rev-vdW-DF2//r2SCAN+rVV10 predicts that the reaction Hf(NMe2)4 → Hf(NMe2)3* + NMe2* (Hf(NMe2)4 = tetrakis(dimethylamido)hafnium) at a full inhibitor layer of 1,2,4-triazole (bound by triazole → C2H3N3*; 3.8 per nm²) on Ru(0001) (clean surface) (1.57 nm² supercell) (remark: not checked against measurements; an unconfirmed saddle; the inhibitors move aside, over an unknown barrier) has an E$_{TS}$ relative to the separated reactants of 0.69 eV, a surface reaction barrier starting from the adsorbed state of 1.45 eV and a ΔE$_{TS}$, inhibited minus uninhibited surface, each at its best site of 3.25 eV.
harmonic transition-state theory on RPBE//rev-vdW-DF2 predicts that the reaction TaI5* + AlH2* → TaI4* + AlH2I* on Al-terminated Al3Ta(110) (remark: further bonds break past the saddle) has a base-10 logarithm of the per-site reverse rate constant in s⁻¹ at 300 °C and unit coverages of -4.0.
HSE06 predicts that interstitial Pt in α-quartz SiO2 (P3221) (charge +1, spin 1/2, about C2 symmetry, nucleus: Si with 4 O at 1.60 to 1.64 Å, 3.28 Å from the atom with the most spin, mean of 2 alike) (remark: the isotropic part lacks core polarization) has a Fermi-contact hyperfine coupling a for silicon-29 of 2.14 MHz and a ²⁹Si anisotropic HFCC A$_{aniso}$ (A∥ = A$_{iso}$ + 2A_aniso) of -0.35 MHz.
a collision-limit estimate on PBE0-D3(BJ) with Lindemann falloff predicts that the gas-phase reaction SiH2(CH3)2 → SiH2CH3 + CH3 (remark: not checked against measurements) has a common logarithm of an upper bound to k in s⁻¹ at 300 °C, N$_{2}$ bath gas at 100 Pa of -14.4.
scalar-relativistic r2SCAN gives an isolated pair of neutral Rb and Cd atoms (lowest electronic state found, spin-unrestricted) a total spin squared ⟨S²⟩ at an interatomic distance of 1.3 Å of 0.76, a total spin squared ⟨S²⟩ at an interatomic distance of 1.4 Å of 0.76, a total spin squared ⟨S²⟩ at an interatomic distance of 1.5 Å of 0.76, a total spin squared ⟨S²⟩ at an interatomic distance of 1.6 Å of 0.76, a total spin squared ⟨S²⟩ at an interatomic distance of 1.8 Å of 0.76 and a total spin squared ⟨S²⟩ at an interatomic distance of 2 Å of 0.76.
HISS predicts that an O dopant on a P site (OP) in zinc blende GaP (F$\bar{4}$3m, #216) (total magnetization (μB): 0 for q = +1, 1 for q = 0) (remark: this level is far from its measurements; such barriers missed their lab check, and real ones can be far lower) has a hole capture barrier E$_{b}$ (classical, CCD, initial charge state q = 0) of 0.75 eV and a ΔE$_{b}$ for h⁺ capture (Marcus), initial charge state 0 of 0.83 eV.
RPBE//r2SCAN+rVV10 gives the reaction HBr(g) → Br(surface) + 1/2 H2(g) on initially unpassivated TiN(100) with bromine adsorbed to an areal density of 2.8 atoms/nm² (0.71 nm² surface cell) (remark: not checked against measurements) an average reaction energy from zero to this coverage of -1.31 eV.
RPBE predicts that Ti at the coincidence interface of Mo(110) with N-terminated TiN(111) (one solute atom per 0.98 nm², matched at 14:13 surface cells, rotated by 0.8°, TiN strained by 0.2% and -2.7%) (remark: the same calculation in r2SCAN missed its lab check; an idealized interface, with no sites tried inside the TiN; the fracture surfaces are metastable) has a Rice-Wang embrittlement energy per solute atom, signed negative for embrittlers and positive for cohesion enhancers, solute ending up on the TiN fracture surface of -1.95 eV.